First-principles data

With HSE06 hybrid DFT, we obtain for Ni on the Si site in 3C-SiC [F-43m] a shortest Ni–C bond length, q = -1 of 1.98 Å and a Ni off-site displacement, q = -1 of 0.00 Å.